- CaCo2SiP (I4mm, no. 107), (100) slab, 3.8-Å-thick slab: DFT-HSE06 (remark: doubtful: it includes the strain energy of another functional's geometry) surface energy 1.77 J m⁻²
- lanthanum zinc aluminum sulfide La3ZnAlS7 (P63, no. 173), lutetium-on-lanthanum substitution, 1 out of 12: HISS+SOC (remark: doubtful: the cell isn't fully relaxed) theoretical largest eigenvalue gap in the neighborhood of the Fermi level 3.729 eV, theoretical HOMO-LUMO gap 3.729 eV
- Ta2MnFe (P4/mmm), (110) surface, 8.6 Å film: MGGAC work function Φ 4.80 eV
- Nb3MoS7Se (R3m, no. 160), neutral vacant sulfur site (site 7 of 7), 36-atom supercell: rVV10 average DOS within approximately ±0.4 eV of the Fermi level 0.533 states/eV per atom
- ZrAsS (C2/m): DFT-r2SCAN cell parameter a 6.276 angstrom, length of lattice vector b 12.48 angstrom, lattice parameter c 3.644 angstrom
- lithium scandium iodide LiScI4 (C2/m, no. 12), selenium-on-iodine substitution (next to 1 Li and 2 Sc), 1 out of 24: rVV10 theoretical largest eigenvalue gap in the neighborhood of the Fermi level 1.273 eV, theoretical HOMO-LUMO gap 0.000 eV
- Si3Ge2Sn (Cm, no. 8), bismuth-on-tin substitution (next to 4 Ge), 1 out of 6: DFT-r2SCAN cell parameter a 17.50 angstrom, length of lattice vector b 4.040 angstrom, lattice parameter c 8.117 angstrom, average of the 4 shortest interatomic distances from the doping site 2.709 angstrom, relative change in mean atomic volume 0.754 %
- ordered Rb0.5K0.5N2 (C2/m, no. 12), (010) slab, 8.9-Å-thick slab: r2SCAN+SOC work function Φ 1.15 eV